DFT results

Crystal & System & Theory & Remark & C_Q(¹⁷O) [MHz] \\
\hline
amorphous InGaZnO$_4$ & O atom (bonded to 3 In and 1 Zn at 2.07 to 2.17 Å), defect-free, melt-quenched sample 7 & r2SCAN with semicore states & such values missed their lab check; a learned potential made the glass & -1.93 \\